Computed values

| Compound | Case | Functional | Remark | Hf 4f7/2 core-electron binding energy (CEBE) from the adsorbate-free substrate's vacuum level on a scale anchored to one measured line [eV] |
|---|---|---|---|---|
| bare monoclinic HfO2(001) | surface Hf atom (bonded to 6 O, and to Cl of the adsorbate; 1.0 Å below the adsorbate-free surface's top heavy atom) beside reacted MoO2Cl2 (split into ClMoO2 (on Hf and O) and Cl (on Hf)), coverage 0.95 per nm² | HSE06 ΔSCF on r2SCAN+rVV10 geometries | its lab check passed, but had no case like this; the surface is metastable, as it has a lower form; its calibration, in a metal, may not carry over; other products may be lower; less sure for a transition metal in a compound | 21.98 |